Formula  Space group  Case  Theory  Remark  Result
a-In-Zn-O (cation ratio In:Zn = 1:5)  -  O atom (neighbours Zn at 1.89 Å (which has 4 O), Zn at 1.94 Å (4 O), Zn at 1.96 Å (3 O), Zn at 2.04 Å (5 O); 2.79 Å from the defect) at interstitial H (charge -1; as H on metal; nearest metals Zn at 1.7 Å, Zn at 1.7 Å, Zn at 2.9 Å, Zn at 3.1 Å and Zn at 3.2 Å)  LAK ΔSCF on r2SCAN geometries  not checked against measurements; a learned potential made the glass; usually not the lowest form at this charge; without the cell's charged background, about 0.2 eV higher per unit of positive charge  core-level O 1s binding-energy shift (relative to its element's mean in the defect-free film) -0.32 eV
HfZrO4  Pc  Al on Zr's site, net spin 2 μB at charge +1 and 1 μB at charge 0  HSE06 hybrid DFT  the same atoms are lower as another defect; the host also self-traps holes; from an extrapolated curve; such barriers missed their lab check, and real ones can be far lower  classical capture barrier from the configuration-coordinate curves (hole capture at charge 0) 0.08 eV; Marcus capture barrier (hole capture at charge 0) 0.09 eV
zinc-blende GaSb  F-43m  N on Sb's site, neutral, 1e20 defects/cm³  r2SCAN + T-matrix and Boltzmann transport  this method missed its lab check  mean phonon-defect scattering rate from the force-constant change alone (0.5 THz) 0.010 ns⁻¹; mean phonon-defect scattering rate from the force-constant change alone (1 THz) 0.65 ns⁻¹; mean phonon-defect scattering rate from the force-constant change alone (1.5 THz) 15 ns⁻¹; mean phonon-defect scattering rate from the force-constant change alone (2 THz) 92 ns⁻¹; mean phonon-defect scattering rate from the force-constant change alone (3 THz) 17 ns⁻¹
a-In-Zn-O (cation ratio In:Zn = 2:1)  -  Zn atom (neighbours O at 1.93, 1.99 and 2.04 Å; H at 1.62 Å; nearest metal Zn at 2.81 Å; 1.62 Å from the defect) at an O vacancy holding one H (charge +1; as H on metal; the missing O was bonded to 2 In and 2 Zn; nearest metals Zn at 1.8 Å, Zn at 2.0 Å, In at 2.1 Å, In at 3.0 Å and In at 3.7 Å)  HSE06 ΔSCF on r2SCAN geometries  not checked against measurements; a learned potential made the glass; includes a lasting rearrangement of the glass; without the cell's charged background, about 0.2 eV higher per unit of positive charge  core-level Zn 2p binding-energy shift (relative to its element's mean in the defect-free film) 0.49 eV
O vacancy near the interface of HfO2/SiO2 on Si(001) (model 2)  -  4.6 Å into the amorphous HfO2 from interface 3, the second interface of SiO2 with HfO2, at a site bonded to 3 Hf, Fermi level at the VBM of Si, against O2 molecules  HISS  one site in one model; a lower structure may be missing; not checked against measurements  formation energy (charge +2) 3.89 eV
the reaction MoBr2* + H* → MoBr* + HBr* on Si-terminated hexagonal MoSi2(10-11)  -  -  harmonic transition-state theory on r2SCAN+rVV10//rev-vdW-DF2  the same calculation in rev-vdW-DF2 missed its lab check on barriers  log10 of the forward rate constant in s⁻¹ (200 °C, per site at unit coverages) -2.6; log10 of the forward rate constant in s⁻¹ (300 °C, per site at unit coverages) 0.2; log10 of the forward rate constant in s⁻¹ (400 °C, per site at unit coverages) 2.1; log10 of the backward rate constant in s⁻¹ (300 °C, per site at unit coverages) 11.9
4H-silicon carbide  P6₃mc, no. 186  nearest-neighbor Mg_{Si}–C_{Si} pair, 4H polytype, charge 0, spin 1, on the hexagonal site of Si and the quasi-cubic site of Si, about C1 symmetry, nucleus: C with 3 Si at 1.85 to 1.86 Å, with the most spin  r2SCAN on HSE06 geometries  the ground state is unsure  net spin on the atom (in its Voronoi cell) 0.726 electrons
amorphous SiO₂ with 1.4 × 10¹⁴ free OH groups/cm²  -  etch step (*O)2SiF2 + HF(g) → (*O)SiF3 + *OH (HF breaking the Si-O back bond; once the site has reacted with 1 HF), 1.45 nm² slab cell, reaction at the Si with starting bonds of 1.58 and 1.58 Å to F and 1.59 and 1.61 Å to O, of which the 1.59 Å one is cleaved  r2SCAN+rVV10  this method missed its lab check on barriers; one patch of a glass that a learned potential made; one site of one small amorphous model; the surface is metastable, as it has a lower form  activation barrier (from the adsorbed state) 0.99 eV; transition-state energy (relative to the separated reactants) 0.43 eV; overall barrier (largest rise from any state to a later one) 0.99 eV
aqueous Si–N cleavage in a silicon nitride cluster model (ring SiF₂NH(SiH₂NH)₃, site SiF₂-NH, etchant HF)  -  explicit solvation by 3 further H2O, 1 mol dm⁻³ etchant, by an associative mechanism  PBE0-D3(BJ)/SMD//B3LYP-D4  this method missed its lab check; the change with temperature is unreliable; ωB97M-V's Si-N barriers are far below those from measured etch rates  log10 of the Eyring rate per bond in s⁻¹ (80 °C, 1 mol/L of etchant) 6.0
amorphous InGaZnO_x (In/Ga/Zn molar ratio 2/3/1)  -  Ga atom (with a share of the trapped electrons; neighbours O at 1.86, 1.90 and 1.93 Å; nearest metal In at 2.69 Å; 4.2 Å from the defect) at an O vacancy holding one H (charge -1; as H on metal; the missing O was bonded to 1 In, 1 Ga and 2 Zn; nearest metals Zn at 1.8 Å, Zn at 1.9 Å, Ga at 2.1 Å, In at 2.4 Å and In at 3.4 Å)  r2SCAN meta-GGA  not checked against measurements; a learned potential made the glass; metals trap two of the electrons, and in HSE06 such forms are almost never as stable as charge +1; without the cell's charged background, about 0.2 eV higher per unit of positive charge; with the core hole its sign may differ  initial-state Ga 1s binding-energy shift (relative to its element's mean in the defect-free film) -0.07 eV; initial-state Ga 1s binding-energy shift (relative to the same atom without the defect) -0.44 eV
baddeleyite-type hafnium oxide  -  nearest-neighbor Sc_{Hf}–Lu_{Hf} pair, charge -1, spin 1/2, about C1 symmetry, nucleus: Hf with 7 O at 2.04 to 2.23 Å, 2.2 Å from the atom with the most spin  HSE06 hybrid DFT  this charge is never the stable one; the isotropic part lacks core polarization  principal ¹⁷⁷Hf hyperfine value (smallest in size) -15.4 MHz; principal ¹⁷⁷Hf hyperfine value (middle in size) -16.3 MHz; principal ¹⁷⁷Hf hyperfine value (largest in size) -17.9 MHz
a single W adatom on Ta(110) with Bi in a quarter of its top layer  -  -  DFT (PBEsol)  not checked against measurements; the adatom is metastable, as it's lower once it enters or rearranges the surface; it may sink or react before it hops; probably depends on the cell's size; the added element's arrangement is assumed  hopping diffusion barrier in the easiest direction 1.115 eV; barrier for exchange with a surface atom 0.319 eV
amorphous phase of InGaZnO₄ (3 K/ps quench)  -  metal with the most spin at an O vacancy holding one H (charge 0; with one electron trapped on metals)  HSE06 on r2SCAN geometries  not checked against measurements; a learned potential made the glass; this method's Ga and In couplings were 30 to 70% too small in two measured radicals; the isotropic part lacks core polarization; such forms are almost never the stable ones; most sites may ionize in a larger cell; some sites have a separate and much higher structure than the next lower charge's  isotropic ⁶⁹Ga hyperfine coupling (mean over 7 sites where that is Ga) 1908 MHz; isotropic ⁶⁹Ga hyperfine coupling (lowest of 7 sites where that is Ga) 1200 MHz; isotropic ⁶⁹Ga hyperfine coupling (highest of 7 sites where that is Ga) 4167 MHz; scatter (1σ) of the isotropic ⁶⁹Ga hyperfine coupling (over 7 sites where that is Ga) 1040 MHz
reconstructed amorphous Al₂O₃ with F  -  recoil ejection of O from the surface, PKA: O with 3 O–Al bonds to the surface, depth from topmost atom: 1.41 Å, E_PKA = 12.66 eV, direction: outward normal, cell: 1.11 nm², temperature: 0 K, one trajectory  r2SCAN molecular dynamics  a learned potential made the glass  magnetic moment within the O's atomic spheres (at 4.42 fs) 0.00 μB; magnetic moment within the O's atomic spheres (at 9.28 fs) 0.00 μB; magnetic moment within the O's atomic spheres (at 14.21 fs) 0.00 μB; magnetic moment within the O's atomic spheres (at 22.33 fs) 1.17 μB; magnetic moment within the O's atomic spheres (at 32.73 fs) 1.33 μB; magnetic moment within the O's atomic spheres (at 44.97 fs) 1.43 μB
amorphous InGaZnO_x (In/Ga/Zn molar ratio 3/2/1)  -  O atom (bonded to 2 In, 1 Ga and 1 Zn; to 2 In and 1 Ga without the defect; 2.81 Å from the defect) at an O vacancy with one H 6.8 Å away (charge +1; as H on metal; the missing O was bonded to 2 In, 1 Ga and 1 Zn; the metals nearest to the vacant site are Zn at 1.9 Å, In at 1.9 Å, Ga at 2.3 Å, In at 2.5 Å and In at 3.4 Å)  r2SCAN meta-GGA  not checked against measurements; a learned potential made the glass; includes a lasting rearrangement of the glass; without the cell's charged background, about 0.2 eV higher per unit of positive charge; with the core hole its sign may differ  initial-state O 1s binding-energy shift (relative to its element's mean in the defect-free film) 0.08 eV; initial-state O 1s binding-energy shift (relative to the same atom without the defect) 0.33 eV
monoclinic ZrO2  P21/c  N on O's site next to Y on Zr's site, charge +3, spin 1/2, on the O site with 3 Zr at a mean 2.09 Å, about C1 symmetry, nucleus: N with 2 O at 1.34 to 1.36 Å and 2 Zr at 2.42 to 2.62 Å, part of the defect and with the most spin  r2SCAN on HSE06 geometries  in a test radical the isotropic part was over 25% off the all-electron value  isotropic ¹⁴N hyperfine coupling a 56.5 MHz; axial ¹⁴N hyperfine coupling b (A∥ = a + 2b) 40.0 MHz
cubic AlOs  Pm-3m, no. 221  vacancy-assisted Au migration, substituting for Al, as a complex with a vacant Al site  r2SCAN meta-GGA  -  Bader charge of Au (at the transition state) -1.27 e; magnetic moment of Au (at the transition state) 0 μB; relaxation volume (at the transition state) 8.8 Å³; shortest Au-Al distance (at the transition state) 2.63 Å; shortest Au-Os distance (at the transition state) 2.71 Å
a-In-Ga-O (cation ratio In:Ga = 2:1)  -  O atom (bonded to 3 In and 1 Ga; 2.78 Å from the defect) at an O vacancy with one H 4.4 Å away (charge +1; as H on metal; the missing O was bonded to 1 In and 2 Ga; the metals nearest to the vacant site are Ga at 2.1 Å, Ga at 2.5 Å, In at 2.7 Å, In at 3.1 Å and Ga at 3.2 Å)  HSE06 on r2SCAN geometries  such values missed their lab check; a learned potential made the glass  quadrupole coupling C_Q of ¹⁷O 2.68 MHz
Ge4SeS3  P-1  interstitial Mo, an ordered alloy  DD-RSH-CAM  a lower state may be missing; a charge may not be stable; a further charge may be stable; this method missed its lab check  highest stable charge 4 e; lowest stable charge -4 e
Nb on Si(111) fully capped with CH₃ (one per top Si atom), single-adatom limit  -  unreacted with the surface  DFT (PBEsol)  the same calculation in r2SCAN+rVV10 missed its lab check; an atom lies within the surface; the program warned about an electronic state  binding energy against the free atom (positive if bound) 4.24 eV
a bilayer of boron phosphide on WSSe (S-W-Se from the bottom) in AbA Bc stacking  -  sites lettered from the bottom, anions in capitals, strained to a common lattice  rev-vdW-DF2  not checked against measurements  valence band maximum relative to the vacuum above -5.254 eV; conduction band minimum relative to the vacuum above -4.436 eV
reaction Rh(acac)(cod)* + O* → Rh(cyclo[CCH2CH2CHCHCH2CH2CH])(acac)* + OH* on Rh(211)  -  acac: acetylacetonate, cod: 1,5-cyclooctadiene  harmonic transition-state theory on rev-vdW-DF2  this method missed its lab check on barriers; an adsorbate's ring lies on the surface, and has nearly left its metal  log10 of the backward rate constant in s⁻¹ (300 °C, per site at unit coverages) -2.2
amorphous Si4O5N2  -  reaction Si-O + H2 → Si-H + H-O of one molecule with one Si-O bond, at one 1.65 Å bond picked for a low transition state and for a low product, with the attacked Si bonded to 2 O and 2 N, and the leaving O to 2 Si at an angle of 91° to the bond  r2SCAN+rVV10  this method missed its lab check on reaction energies; a learned potential made the glass  free energy of reaction (each gas at 1 bar, 25 °C) 0.37 eV; free energy of reaction (each gas at 1 bar, 400 °C) 0.84 eV; free energy of reaction (each gas at 1 bar, 900 °C) 1.48 eV
gallium arsenide (GaAs)  -  point defect Hf_{Ga}, charge 0, spin 1/2, about D2 symmetry, nucleus: As with 3 Ga at 2.45 to 2.46 Å and 1 Hf at 2.58 Å, 2.58 Å from the atom with the most spin, mean of 4 alike  DD-PBE0 on HSE06 geometries  -  quadrupole coupling eQVzz/h of ⁷⁵As -104 MHz; net spin on the atom (in its Voronoi cell) 0.027 electrons
IrO₂(101)/PbZr₀.₅Ti₀.₅O₃(001)/IrO₂(101) capacitor (P4mm film, O-terminated electrodes) under short-circuit conditions  -  11 cation planes thick, ending in (Zr,Ti)O2, ordered alloy, rutile IrO2 strained to fit the film, abrupt single-domain model  RPBE on r2SCAN+rVV10 geometries  the same calculation in HSE06 missed its lab check; the electrode is strained by up to 5.9%; an electrode reconstructed  electron barrier (interface that the polarization points away from) 1.69 eV; electron barrier (interface that the polarization points toward) 0.62 eV; hole barrier (interface that the polarization points away from) 0.79 eV; hole barrier (interface that the polarization points toward) 1.87 eV
a-Hf₀.₅Zr₀.₅O₂/a-SiO₂ stack  -  interstitial H (charge -2; spin moment 1 μB; 4.5 Å into the amorphous Hf0.5Zr0.5O2 from the interface; nearest its centre are H at 0.0 Å, Zr at 1.9 Å and Hf at 2.2 Å) in a stack  PBEsol on HSE06 geometries  atoms' shifts narrowly missed their lab check; one small model of the interface; includes a wider rearrangement of the stack  initial-state Zr 3d binding-energy shift caused by the defect (one atom 3.5 Å from the defect's centre) -0.82 eV; initial-state O 1s binding-energy shift caused by the defect (one atom 3.6 Å from the defect's centre) -0.01 eV; initial-state Zr 3d binding-energy shift caused by the defect (one atom 3.7 Å from the defect's centre) -0.27 eV
diamond(111) with 1 ML of H (one on each surface C atom)  -  band of the rock of CH3 bonded to N (the 2nd highest in wavenumber of 4 such; 3 modes per cell) at the reacting site after the step C-H* + Hf(NMe2)4 → C-Hf(NMe2)3* + HNMe2, 0.9 nm² surface cell  rev-vdW-DF2  the product may have lower forms  harmonic wavenumber (intensity-weighted mean) 1110 cm-1
O vacancy close to the GaN(0001)/Al₂SiO₅ interface  -  3.7 Å into a-Al₂SiO₅ from interface 2, N-face GaN(000-1)/a-Al₂SiO₅, site bonded to 1 Al and 1 Si  TASK  one site in one model; includes a wider rearrangement of the stack; not converged with the cell's size; a lower structure may be missing; the same calculation in HSE06 missed its lab check  transition level above valence band of GaN (+2/0) 2.91 eV
(01-12)-oriented InF₃ surface  -  ligand transfer F* + SiHCl(CH3)2 → H* + SiFCl(CH3)2, which hands H to a top In atom (originally bonded to 6 F), 1.17 nm² supercell  transition-state theory on rev-vdW-DF2//r2SCAN+rVV10  r2SCAN+rVV10 missed its lab check on barriers; other bonds change too  log10 of the rate of crossing the barrier in s⁻¹ (from the gas at 1 Torr, per free site, 150 °C) 2.4; log10 of the rate of crossing the barrier in s⁻¹ (from the gas at 1 Torr, per free site, 250 °C) 2.0; log10 of the rate of crossing the barrier in s⁻¹ (from the gas at 1 Torr, per free site, 350 °C) 1.8
non-crystalline GeSe  -  reaction Ge-Ge + CH3OH → Ge-OCH3 + H-Ge of one molecule with one Ge-Ge bond, at one 2.6 Å bond picked as typical, with the attacked Ge bonded to 3 Se and 1 Ge, and the leaving Ge to 2 Se and 1 Ge at angles of 94° and 103° to the bond, at the transition state  r2SCAN+rVV10  a learned potential made the glass; the attacked bond doesn't fully break  Bader charge of the attacked Ge 0.93 e; Bader charge of the leaving Ge 0.56 e; Bader charge of the molecule's O -1.16 e; Bader charge of the transferred H 0.14 e
hexagonal hafnium (Hf)  P6₃/mmc, no. 194  Cl trapped at a vacancy, Cl coordinated by 5 Hf, vacancy formation energy included, Cl referenced to gas-phase Cl₂  PBEsol on rescaled r2SCAN geometries  not checked against measurements  solution energy (without zero-point energy) 0.55 eV; solution energy (with zero-point energy from r2SCAN) 0.59 eV
cubic nickel disilicide (NiSi₂)  Fm-3m, no. 225  vacancy-assisted Sb migration, substituting for Si, as a complex with a vacant Si site  RPBE on r2SCAN geometries  the same calculation in r2SCAN missed its lab check; an upper bound  activation energy of diffusion at a fixed vacancy concentration 0.68 eV